Simulation summary

compound	system	theory	remark	surface-normal component of the infrared intensity per cell [km/mol]
(101) surface of α-cristobalite SiO2 with 4.9 Q³ silanols/nm²	band of the O-H stretch of weakly hydrogen-bonded OH bonded to Si (the highest in wavenumber of 3 such; one mode per cell) at the reacting site after the step Hf-O-H* + HfCl4 → Hf-O-HfCl3* + HCl (earlier: HfCl4 binds at O-H and loses Cl as HCl, then H2O replaces the grafted group's Cl with OH, releasing HCl (three times)), 1.6 nm² cell	PBEsol	not checked against measurements; the product may have lower forms	6.2